Computed values

HTeO2F [P212121]; HSE06 with spin-orbit coupling; uniaxial spin fraction at the CB edge (HSE06) 100 %; conduction-band-edge spin splitting calculated with HSE06 302 meV; HSE06+SOC band gap 4.57 eV; HSE06 spin splitting at the valence band maximum 20 meV; HSE06 conduction-band-edge Rashba constant 0.94 eV Å; overall weight of one spin axis in the CB-edge spin texture with the HSE06 hybrid functional 100 %
ordered Ga0.5Al0.5Te [I4cm, tetragonal]; HSE06 with spin-orbit coupling; uniaxial spin fraction at the CB edge (HSE06) 50 %; conduction-band-edge spin splitting calculated with HSE06 0.000 meV; HSE06+SOC band gap 0.60 eV; HSE06 spin splitting at the valence band maximum 2 meV; HSE06 conduction-band-edge Rashba constant 0.14 eV Å; overall weight of one spin axis in the CB-edge spin texture with the HSE06 hybrid functional 50 %
Bi3TeBr7 [R3m, rhombohedral]; HSE06 with spin-orbit coupling; uniaxial spin fraction at the CB edge (HSE06) 50 %; conduction-band-edge spin splitting calculated with HSE06 13 meV; HSE06+SOC band gap 1.80 eV; fraction of the valence-band-edge spin texture along a single axis (HSE06) 50 %; HSE06 spin splitting at the valence band maximum 100 meV; HSE06 conduction-band-edge Rashba constant 0.40 eV Å